ωB97M-V/SMD//B3LYP-D4 run on aqueous cleavage of the Si-Si bond of SiH-Si across the dimer of a nine-atom cage cut from Si(100) and capped with H (a cluster model of silicon) by water, extra explicit H2O: 3, medium: pure water, mechanism: direct with no adduct (remark: this method missed its lab check) finished: Δ‡G at 25 °C (greatest increase from the reactants or any preceding local minimum) = 96.8 kJ/mol, log10 of the reaction rate per bond in 1/s from the Eyring equation for pure water at 25 °C = -4.2
ωB97M-V//PBE0-D3(BJ) run on gas-phase reaction [Sn(OH)4]2 → 2 Sn(OH)4 (remark: not checked against measurements) finished: dissociation enthalpy (T = 298 K) = 127.0 kJ/mol, reaction Gibbs free energy at 298 K and 1 bar = 64 kJ/mol, reaction Gibbs free energy at 500 K and 1 bar = 20 kJ/mol, reaction Gibbs free energy at 700 K and 1 bar = -24 kJ/mol